Simulation summary

## CaMg5Ag2 (Immm), (010) surface, 4.3 Å slab
DFT (r2SCAN) results
work function: 3.3 eV

## Ca3Zn2Ga (P4/mmm), (110) surface, 5.1 Å slab
DFT (r2SCAN) results
work function: 2.8 eV

## RbKPtTe2 (Imm2), (100) surface, 10.0 Å slab
DFT (PBEsol) results
remark: doubtful
work function: 3.5 eV

## V (vanadium), (0001)-oriented slab, approximately 11 Å thick
DFT (LDA) results
work function: 4.1 eV

## LiYCu2P2 (P-3m1), (10-10) surface, 10.2 Å slab
r2SCAN+rVV10 results
work function: 4.6 eV

## CrSb3S8 (R-3m), two-dimensional structure, 2 monolayers
vdW-DF-C09 results
work function: 5.6 eV

## TiAs (P213), (001) surface, 10.0 Å film
r2SCAN+SOC results
work function: 4.3 eV

## SrPd2Al (R-3m), (11-20) surface, 8.7 Å slab
r2SCAN+rVV10 results
work function: 3.6 eV

## CaLaNiCu (Amm2), (010) surface, 3.9 Å slab
HSEsol results
work function: 2.7 eV

## Nb2Ir2In (P4/mbm), (100) surface, 7.7 Å slab
DFT (PBEsol) results
work function: 4.3 eV

## Ti3GeC (Cmcm), (110) surface, 6.0 Å slab
DFT (LDA) results
work function: 3.3 eV

## Nb2MoGa2 (P4/mbm), (101) surface, 10.9 Å slab
r2SCAN+SOC results
work function: 4.0 eV

## Ca2ScO3, (001)-oriented slab, t_film ≈ 10 Å, surface ∥ parent {110}_cubic
vdW-DF-cx results
work function: 3.4 eV

## Y2SnC (P63/mmc), (10-10) surface, 9.3 Å slab
DFT (PBEsol) results
work function: 3.0 eV

## MgLa2Ga2, (100) film, about 8 Å thick (on the ordered crystal's own axes), with Al for the outermost Ga
DFT (LDA) results
work function: 3.1 eV

## HfPdSb (Pnma), (010) surface, 6.5 Å slab
DFT (r2SCAN) results
work function: 4.2 eV

## Zr2PdAl2 (P4/mbm), (100) surface, 19.4 Å slab
DFT (r2SCAN) results
work function: 3.5 eV

## VSiO3 (C2/c), (001) surface, 9.9 Å slab
r2SCAN+D3(BJ)-ATM results
remark: not the ground state
work function: 4.0 eV

## Hf2TaAu (P4/mmm), (110) surface, 11.8 Å slab
WC results
work function: 4.2 eV

## Hf4CuZn3 (P4/mmm), (110) surface, 4.6 Å slab
BEEF-vdW results
work function: 4.1 eV

## Cu2HfP2 (P-3m1), (0001) surface, 12.1 Å slab
vdW-DF2 results
remark: doubtful
work function: 4.6 eV

## Hf4CN (I41md), (100) surface, 3.8 Å slab
DFT (r2SCAN) results
work function: 3.8 eV

## IrRh2Ni2Al5 (P4/mmm), (110) surface, 6.2 Å film
SG4 results
work function: 4.8 eV

## Cu2TiTe3, two-dimensional structure
PBEsol+SOC results
work function: 4.5 eV